Computed values

Within MACE-MPA-0 (machine-learned potential), TaPtSi (No. 216) is found to have an average volume per atom of 17.6 Å³/atom.

Within PW91+U, Ni₃NCl₃ (No. 221) is found to have an average volume per atom of 13.4 Å³/atom.